Simulation summary

With r2SCAN+rVV10, we obtain for the reaction [C5HF6O2]* + HfCl4 → Cl* + [C5HF6O2]HfCl3* at a full inhibitor layer of hexafluoroacetylacetone (enol) (bound by Hhfac → C5HO2F6* + ½ H2; 2.7 per nm²) on Cu (111), bare (lateral cell area: 1.48 nm²) a reacting Hf-O distance at the transition state of 1.97 Å, a reacting Hf-Cl distance at the transition state of 3.39 Å and a reacting Cl-Cu distance at the transition state of 2.40 Å.

With r2SCAN+rVV10, we obtain for the reaction [C2H3O2]* + Hf(OiPr)4 → OiPr* + [C2H3O2]Hf(OiPr)3 (Hf(OiPr)4 = tetraisopropoxohafnium) at a full inhibitor layer of acetic acid (bound by AcOH + NH2* → C2H3O2* + NH3; 4.3 per nm²) on a-Si3N4 slab terminated by NH2 (4.3 nm⁻²) and NH (4.3 nm⁻²) (lateral cell area: 1.16 nm²) (remark: one patch of a glass that a learned potential made; the slab has a lower form) a transition-state Hf-O distance of the reacting pairs, shorter of the two of 2.24 Å, a longer reacting Hf-O distance at the transition state of 2.28 Å, a transition-state O-Si distance of the reacting pairs, shorter of the two of 1.82 Å and a longer reacting O-Si distance at the transition state of 2.35 Å.

Calculations on the reaction [C6H15O3Si]* + Hf(MeCp)2Me(OMe) → Me* + [C6H15O3Si]Hf(MeCp)2(OMe)* (Hf(MeCp)2Me(OMe) = methoxo(methyl)bis(methylcyclopentadienyl)hafnium) at a full inhibitor layer of trimethoxy(propyl)silane (bound by Si(nPr)(OMe)3 → SiC6H15O3* + ½ H2; 1.9 per nm²) on bare Ru(0001) (1.57 nm² cell) with r2SCAN+rVV10 yield a reacting Hf-O distance at the transition state of 3.18 Å, a reacting Hf-C distance at the transition state of 3.24 Å and a reacting C-Ru distance at the transition state of 2.28 Å.

Calculations on the reaction HfCl4 → HfCl3* + Cl* at a full inhibitor layer of benzenethiol (bound by PhSH + OH* → C6H5S* + H2O; 4.2 per nm²), less one molecule per cell, on amorphous HfO2 with 6.7 OH per nm² (1.19 nm² cell) with r2SCAN+rVV10 (remark: one patch of a glass that a learned potential made) yield a reacting Hf-O distance at the transition state of 2.38 Å, a transition-state Cl-Hf distance of the reacting pairs, shorter of the two of 2.58 Å and a longer reacting Cl-Hf distance at the transition state of 3.29 Å.

Calculations on the reaction [C2H3O2]* + Hf(NMe2)4 → NMe2* + [C2H3O2]Hf(NMe2)3* (Hf(NMe2)4 = tetrakis(dimethylamido)hafnium) at a full inhibitor layer of acetic acid (bound by AcOH + OH* → C2H3O2* + H2O; 4.5 per nm²), less one molecule per cell, on monoclinic ZrO2(-111), hydroxylated (4.5 bridging OH per nm²) (lateral cell area: 1.33 nm²) with r2SCAN+rVV10 (remark: an unconfirmed saddle) yield a reacting Hf-O distance at the transition state of 2.02 Å, a reacting N-Zr distance at the transition state of 2.15 Å, a reacting Hf-N distance at the transition state of 3.30 Å and a reacting O-Zr distance at the transition state of 3.59 Å.